Calculated properties

When one impact of a neutral 35 eV Ar atom on clean MgO(100) surface (incident along the normal, aimed at a point 0.1 Å from the middle of the widest gap between the top atoms, on a line that passes 1.40 Å from O at the top and 1.45 Å from Mg at the top, slab at 0 K) is calculated with r²SCAN molecular dynamics (remark: one trajectory, not a mean), the maximum depth d_max of Ar below the topmost host atom (negative above it) is 0.73 Å, the closest approach d_min of the incident particle to any Mg atom is 1.73 Å and the closest approach d_min of the incident particle to any O atom is 1.81 Å.
When Bi diffusion via vacancies in ScAl (#221) (Bi substituting for Sc together with an Sc vacancy as the initial state, whose lowest-energy solute-vacancy complex places Bi on an Al site) is calculated with DFT-r2SCAN, the Bader charge of Bi in the lowest-energy configuration is -1.42 e, the μ(Bi) in the lowest-energy state is 0 μ_B, the defect relaxation volume in the ground state is -5.4 Å^3, the nearest bismuth-scandium separation in the lowest-energy state is 2.93 Å and the nearest bismuth-aluminum separation in the lowest-energy state is 3.05 Å.
We ran r²SCAN + harmonic transition-state theory on the •Si≡Si3 defect near the HfSiO4/Si(001) interface (0.5 Å into the Si from interface 2, the lower (001) face of Si against HfSiO4, total charge 0, reaction: Si• + H2O → Si-OH + H) (remark: one path at one site in one model; the released atom ends up bonded, not free; an end point may not be fully relaxed; more than one step, with one saddle converged; the path dips below its start; only H's modes are counted; no tunnelling; not checked against measurements) and found that its hydrogen-to-deuterium isotope effect on the forward reaction rate at 125 °C is 8.7 and its hydrogen-to-deuterium isotope effect on the forward reaction rate at 400 °C is 3.4.
We ran DFT-HSE06 on an Al atom (bonded to 4 O at 1.73 to 1.82 Å; 3.0 Å from the defect's centre; 5.4 Å into the amorphous Al2O3 from the interface) at In on Al's site (charge 0; 5.1 Å into the amorphous Al2O3 from the interface) in a stack of amorphous Al2O3 on an amorphous InGaZnO4 substrate (remark: one small model of the interface) and found that its IAO atomic charge of aluminum in the electronic ground state is 1.35 e.
We ran r²SCAN with semicore states on an O atom (bonded to 1 Ga and 2 Zn at 1.85 to 1.97 Å) in amorphous In-Ga-Zn oxide (In:Ga:Zn = 1:3:6) (defect-free, quenched sample 8) (remark: such values missed their lab check; a learned potential made the glass) and found that its NQCC C_Q for ¹⁷O is 5.34 MHz.
We ran rev-vdW-DF2 on an ordered monolayer of the carboxylic acid C13H26O2 (R-COOH → RCOO* + ½ H2, R = dodecyl) on bare Ru(10-10) surface (grafting density 4.36 molecules/nm², 1 per simulation cell) and found that its N_gauche in the tails is 0 per cell, its average number of bonds to the surface is 2 per molecule and its average O–Ru bond length (molecule–surface) is 2.06 Å.
When the reaction Co(EtCp)2(g) + 28/3 O3(g) → Co(s) + 14 CO2(g) + 9 H2(g) is calculated with optB88-vdW//rev-vdW-DF2 (remark: this method missed its lab check, putting depositions too far uphill), the electronic energy change of the reaction, ΔE is -67.79 eV, the ΔrG at 200 °C, pi = 1 bar for every gas is -76.49 eV, the ΔrG at 300 °C, pi = 1 bar for every gas is -78.05 eV and the ΔrG at 400 °C, pi = 1 bar for every gas is -79.62 eV.
We ran r²SCAN on HSE06 geometries on Zr(Hf)-Zr(Hf) in HfO2 (#29) (charge -1, spin 1/2, about C1 symmetry, nucleus: Hf with 7 O at 2.04 to 2.27 Å, 3.52 Å from the atom with the most spin) (remark: hardly checked against measurements for such a metal; the electron may be partly the host's own; the isotropic part lacks core polarization) and found that its ¹⁷⁷Hf Fermi contact hyperfine interaction is 10.9 MHz and its ¹⁷⁷Hf anisotropic hyperfine parameter b (A∥ = a + 2b) is 0.32 MHz.
When SiFCH3* ⟶ SiCH3* + F* on the Si-terminated ZrSi2(021) surface (c < a < b) is calculated with r²SCAN+rVV10//rev-vdW-DF2 (remark: not checked against measurements), the surface reaction energy ΔE, each adsorbate in its own cell is -0.32 eV.
We ran harmonic transition-state theory on RPBE//rev-vdW-DF2 on SiH3N(CH3)2* → SiH2N(CH3)2* + H* on the Si-terminated Mo3Si(110) surface with 3.7 N(CH3)2/nm² preadsorbed (A = 1.35 nm²) (remark: the layer rearranges into a higher form than its reference, and a lower one may exist; the search may have missed a lower arrangement of the layer; any barrier to entering the layer is left out; may be too fast, as any rise to the separated fragments isn't counted) and found that its log10 of the reactive sticking coefficient at 300 °C, neglecting site blocking by the layer is -5.1.
When the aqueous cleavage of the Si-O bond of Si(CH3)(OH)2-OSiH3 (a cluster model of a low-k organosilicate) by HF2⁻ (no further explicit waters, etchant at 1 mol/L, associative path) is calculated with LC-ωPBE-D3(BJ)/SMD//B3LYP-D4 (remark: this method missed its lab check; with so few waters the barrier may be far off), the activation free energy at 25 °C (largest rise from the reactants or any earlier minimum) is 48.6 kJ/mol and the log10 k (Eyring, per bond, k in s⁻¹, 25 °C, 1 M etchant) is 4.3.
When gaseous Bi(OH) (name: hydroxobismuth) is calculated with binary-encounter-Bethe (BEB) theory on G0W0 levels//ωB97X-D3(BJ) (remark: not checked against measurements), the total electron-impact ionization cross section at 8 eV is 0.000909 Å², the total electron-impact ionization cross section at 10 eV is 0.601 Å², the total electron-impact ionization cross section at 12 eV is 1.28 Å², the total electron-impact ionization cross section at 15 eV is 2.40 Å², the total electron-impact ionization cross section at 20 eV is 3.96 Å² and the total electron-impact ionization cross section at 30 eV is 5.86 Å².
When a freestanding (110) thin film (t = 2.9 nm) of Mo (#229) (slab of 13 atomic layers, ordered F adlayer (7.1 atoms/nm²) on the top surface, 300 K, transport along [1-1-1]) is calculated with DFT-r2SCAN (remark: not checked against measurements), the ballistic conductance per unit width at E − EF = -0.2 eV is 37.9 G₀/nm, the ballistic conductance per unit width at E − EF = -0.1 eV is 38.8 G₀/nm, the ballistic conductance per unit width at E − EF = +0.1 eV is 39.3 G₀/nm and the ballistic conductance per unit width at E − EF = +0.2 eV is 41.5 G₀/nm.
We ran DFT-r2SCAN on a Ga atom (bonded to 4 O; 3.47 Å from the defect) at interstitial H (charge +1; as a hydroxyl; nearest metals Ga at 2.5 Å, Ga at 2.6 Å, In at 2.8 Å, Ga at 2.8 Å and In at 2.9 Å) in amorphous oxide of In and Ga in the atomic ratio 1:5 (remark: such values missed their lab check; a learned potential made the glass) and found that its NQCC C_Q for Ga-71 is -10.7 MHz and its quadrupolar asymmetry parameter ηQ is 0.40.
When the reaction AlH(iPr-amd)* → AlH* + iPr-amd* on Al/Cu-terminated η2-CuAl(001) (axes b < c < a) (iPr-amd: N,N'-diisopropylacetamidinate) is calculated with optB88-vdW//rev-vdW-DF2 (remark: the same calculation in rev-vdW-DF2 missed its lab check; the barrier may be far too high, as the path may not begin at the reactant's lowest pose), the forward barrier Ea,fwd, referenced to the adsorbed reactant is 1.01 eV.
We ran r²SCAN with a full core hole on an O atom (of a hydroxyl; neighbours Ga at 1.97 Å (which has 4 O), In at 2.14 Å (5 O), Zn at 2.47 Å (4 O); H at 0.981 Å; 0.98 Å from the defect) at interstitial H (charge +1; as a hydroxyl; nearest metals Ga at 2.4 Å, In at 2.7 Å, Zn at 2.9 Å, In at 2.9 Å and Zn at 3.2 Å) in low-density a-InGaZnO4 (ρ = 4.75 g/cm³) (convolved with a 1 eV broadening function, energies calibrated on the observed peak of ZnO) (remark: such values missed their lab check; a learned potential made the glass) and found that its O K-edge XANES onset energy at σ = 0.25 Mb is 533.80 eV, its normalized first moment of the O K-edge XAS spectrum over 528–548 eV is 539.17 eV and its O K-edge absorption peak energy (single peak) is 537.5 eV.
We ran RPBE//r²SCAN+rVV10 on the reaction ZrCl4 → ZrCl3* + Cl* (dissociative adsorption) on anatase TiO2(101), bare (simulation cell of area 1.16 nm²) (remark: not checked against measurements) and found that its initial-state adsorption energy ΔE_ads (negative if energetically favourable) is -0.22 eV, its product energy relative to the isolated reactants is -0.02 eV and its reaction energy from the separated reactants to the product, at the best site found is 0.09 eV.
We ran ωB97X-D3(BJ) on the TaCl5 + HBr → TaBrCl4 + HCl TS (protolysis, gas phase) (on the singlet surface) and found that its length of the breaking Ta–Cl bond is 2.54 Å, its Mayer bond order (MBO) of the Ta–Cl bond being broken is 0.63, its length of the breaking H–Br bond is 1.66 Å, its Mayer bond order (MBO) of the H–Br bond being broken is 0.50, its length of the forming Ta–Br bond is 2.72 Å and its Ta–Br Mayer bond order (forming bond) is 0.57.
We ran PBEsol (partly with r²SCAN force constants) + T-matrix and Boltzmann transport on H(P) in zinc-blende BP (#216) (q = -1, S = 1/2, H relaxed off-site, no electron-phonon scattering, defect density 1e20 cm⁻³) (remark: the same calculation in r2SCAN missed its lab check on dopants that give free carriers; leaves out scattering by the defect's spin or reorientation; from a small supercell, whose images affect the defect strongly) and found that its average rate of phonon scattering by defects at 1.5 THz from bond-stiffness changes alone is 0.56 ns⁻¹, its average rate of phonon scattering by defects at 2 THz from bond-stiffness changes alone is 2.1 ns⁻¹, its average rate of phonon scattering by defects at 3 THz from bond-stiffness changes alone is 88 ns⁻¹, its average rate of phonon scattering by defects at 4 THz from bond-stiffness changes alone is 86 ns⁻¹, its average rate of phonon scattering by defects at 6 THz from bond-stiffness changes alone is 190 ns⁻¹ and its average rate of phonon scattering by defects at 8 THz from bond-stiffness changes alone is 140 ns⁻¹.
We ran DFT-r2SCAN on polar orthorhombic (Pca21) Hf0.5Zr0.5O2 with Al on 3.12% of the cation sites and P on 3.12% of the cation sites (stress-free, one quasi-random Hf15Zr15AlPO64 cell) and found that its mean static relative permittivity at constant strain is 25.0, its static dielectric constant along the long a axis at fixed strain is 19.4, its static dielectric tensor component ε22 at constant strain is 27.1 and its static relative permittivity εr along the polar c-axis at constant strain is 28.6.
We ran DFT-r2SCAN on V(Ga)-H(i) in GaAs (C3v-symmetric defect, net charge -2) and found that its H-As bond distance at the defect in the 64-site cell with one k-point is 1.510 Å and its total spin moment m_spin is 0 μ_B.
When N(O)-Y(Ge) in α-quartz GeO2 (charge +1, spin 1/2, about C1 symmetry, nucleus: O with 1 Ge at 1.70 Å and 1 Y at 2.05 Å, 3.3 Å from the atom with the most spin) is calculated with DD-PBE0 on HSE06 geometries (remark: a lower, rearranged state exists), the isotropic ¹⁷O HFCC is -0.88 MHz, the axial component of the ¹⁷O hyperfine tensor, (A∥ − A_iso)/2 is -1.47 MHz, the ¹⁷O quadrupolar coupling constant CQ is -5.93 MHz and the N↑ − N↓ in the atom's Voronoi cell is 0.008 electrons.
When a Zn atom (bonded to 4 O; 3.28 Å from the defect) at an O vacancy with one H 2.6 Å away (charge -1; as H on metal; the missing O was bonded to 1 Ga and 2 Zn; the metals nearest to the vacant site are Zn at 1.4 Å, Zn at 1.5 Å, Zn at 1.8 Å, Ga at 2.5 Å and Zn at 2.9 Å) in amorphous oxide of Ga and Zn in the atomic ratio 1:5 is calculated with LAK on r²SCAN geometries (remark: such values missed their lab check; a learned potential made the glass; it may ionize in a larger cell; metals trap two of the electrons, and in HSE06 such forms are almost never as stable as charge +1), the ⁶⁷Zn C_Q is 12.4 MHz.
When solid W(C14H25N2)2O2 (C14H25N2 has SMILES CC(=NC1CCCCC1)[N-]C1CCCCC1) (molecular crystal, space group Pna21, 4 formula units per primitive cell, hypothetical packing copied from the Mo analogue) is calculated with rev-vdW-DF2, the average W–O bond length is 1.753 Å, the average W–N bond length is 2.197 Å, the minimum intermolecular O–H distance is 2.14 Å, the closest approach of hydrogen atoms in different molecules is 1.99 Å, the minimum intermolecular N–H distance is 2.61 Å and the minimum intermolecular W–C distance is 4.17 Å.
When Au diffusion via vacancies in V2AlC (#194) (substitutional on the Al site, paired with V_Al) is calculated with DFT-r2SCAN (remark: this method missed its lab check; diffusion in real samples may be far faster), the activation energy of diffusion with equilibrium vacancies, referenced to bulk Al is 3.77 eV.
We ran r²SCAN with HSE06 band edges on Rh(Al) in CuAu-ordered GaAlAs2 (#115) (atomically ordered alloy) (remark: less sure for a partly filled d or f shell) and found that its (0/+1) defect level above the top of the valence band is 0.57 eV, its (0/+1) defect level below the bottom of the conduction band is 1.28 eV, its (-1/0) defect level above the top of the valence band is 0.97 eV and its (-1/0) defect level below the bottom of the conduction band is 0.88 eV.
When an interstitial La atom in borosilicate glass with a B:Si ratio of 4:15 (defect charge +3, EF at mid-gap, mean over cells (lowest-energy site in each)) is calculated with DD-PBE0 on r²SCAN geometries (remark: not checked against measurements; the glass is a bond-switching model), the dissolution energy with respect to a free La atom is -5.09 eV.
We ran HISS on an As vacancy with added NH near the interface of Al2O3 on cation-terminated In0.5Ga0.5As(001) (In0.5Ga0.5As side, 2.0 Å from interface 1, i.e. the upper (001) face of In0.5Ga0.5As with cation termination meeting Al2O3) (remark: one site in one model; one charge is only metastable; the same calculation in HSE06 missed its lab check) and found that its Et − Ev (+1/0), In0.5Ga0.5As is 1.53 eV, its Et − Ev (+1/-1), In0.5Ga0.5As is 1.30 eV and its Et − Ev (0/-1), In0.5Ga0.5As is 1.06 eV.
When the reaction PH2* → PH* + H* (decomposition of an adsorbed fragment; the group's H moves to a surface Ge atom that is two bonds from its site, and its P atom bonds to a surface Ge atom that is two bonds from its site) at the two atoms of one dimer (Ge-PH2 and Ge-H) on otherwise clean germanium(001)-2×1, strained by +1.5% in-plane (surface supercell of 2.64 nm²) is calculated with r²SCAN+rVV10 (remark: a structure isn't fully relaxed; its electronic state is in doubt), the ZPE correction to the barrier is -0.10 eV.
When thermal ALD of TiSi2 on Si/Ti-terminated C54-TiSi2(131) (axes a < b < c) from TiF4, then SiCl4, then H2 (doses: 10 Pa for 2 s then 100 Pa for 10 s then 100 Pa for 10 s, with 5 s purges) is calculated with a mean-field microkinetic model on rev-vdW-DF2 (worse than guessing on published processes) (remark: this model missed its lab check; some by-products' volatility is assumed; no growth of TiSi2; that may be false, as this functional puts deposition too far uphill), the net growth per cycle (GPC) of Si at 100 °C is 0.00 atoms/nm², the net growth per cycle (GPC) of Ti at 100 °C is 0.00 atoms/nm², the net growth per cycle (GPC) of Si at 200 °C is 0.020 atoms/nm², the net growth per cycle (GPC) of Ti at 200 °C is 0.00 atoms/nm², the net growth per cycle (GPC) of Si at 400 °C is -0.19 atoms/nm² and the net growth per cycle (GPC) of Ti at 400 °C is -0.093 atoms/nm².
When the recoil ejection of O from the surface of initially bare Cu(111), then modified (added O: 6.1 per nm²) (kick along the outward normal to the O atom, which has 3 O-Cu bonds to the surface and is outermost, 0.66 nm² cell at 0 K) is calculated with r²SCAN molecular dynamics (remark: not checked against measurements), the estimated residual outward kinetic energy of O after escape, for a recoil energy of 4.79 eV is 0.11 eV and the estimated residual outward kinetic energy of O after escape, for a recoil energy of 6.568 eV is 1.98 eV.
When an In atom (bonded to 5 O at 2.06 to 2.27 Å and 1 F at 2.37 Å; bonded to the added F; 2.6 Å into the amorphous InGaZnO4 from the interface) at an O vacancy with added F (charge +1; 1.9 Å into the amorphous InGaZnO4 from the interface) in a stack of model 2 of an amorphous SiO2 film on amorphous InGaZnO4 is calculated with HSE06 ΔSCF (remark: atoms' shifts narrowly missed their lab check; one small model of the interface), the ΔBE(In 3d) vs. the interior mean of defect-free amorphous InGaZnO4 is 0.34 eV.